- gas-phase silylation Cu(P(CH3)3)(acac) + Si2H6 → Cu(P(CH3)3)(SiH3) + SiH3OC(CH3)(CHC(CH3)(O)), acac: acetylacetonate: r2SCAN-D4//ωB97X-D3(BJ) (remark: not checked against measurements) enthalpy change of the reaction at 298 K 60.2 kJ mol⁻¹
- formation of cyclo[C(CH3)(O)CHCCCH]* and H* from cyclo[C(CH3)(O)CHCCHCH]* on the Rh(100) facet: r2SCAN+rVV10//rev-vdW-DF2 (remark: the same calculation in rev-vdW-DF2 missed its lab check) activation energy from the adsorbed reactant 0.59 eV
- clean (101) face of TiO2 in the anatase structure, S atom (bonded to 2 C, and to Ti of the surface) of intact adsorbed thiophene, coverage 0.86 × 10¹⁴ cm⁻²: r2SCAN on r2SCAN+rVV10 geometries Bader atomic charge q(S) in the electronic ground state 0.21 e, Bader charge of S with the core hole (hole charge included) 0.01 e, Bader electron gain ΔN of the adsorbate in response to core ionization (overestimates the transferred charge) 0.12
- otherwise bare Ge(001)-(2×1), reaction SiH3* → SiH2* + H* (decomposition of an adsorbed fragment; the group's H moves to a surface Ge atom that is three or more bonds from its site, and its Si atom bonds to a surface Ge atom that is two bonds from its site) at the two atoms of one dimer (Ge-SiH3 and Sn-H), 2.56 nm² simulation cell: transition-state theory on HSE06-D3(BJ)//r2SCAN+rVV10 (remark: r2SCAN+rVV10 missed its lab check on barriers; a bare dimer is flat rather than buckled in some state; a spin crossing wasn't calculated; a structure isn't fully relaxed) log10[k(300 °C)/s⁻¹] 1.8, log10[k(400 °C)/s⁻¹] 3.4, log10[k(500 °C)/s⁻¹] 4.6